crystal, space group, system, functional, remark, electron effective mass [electron masses]
SrPbH₂O₂ClBr, P3m1, 1/1 superlattice, GGA-PBEsol, -, 0.46
YLuNb₂O₈, C2, 1/1 superlattice, r2SCAN meta-GGA, doubtful, 1.69
α-silver gallium oxide, R3̄m, -, optB86b-vdW, -, 0.33
Rb₂SrCaAsP, Pmm2, 1/1 superlattice, SCAN, -, 0.27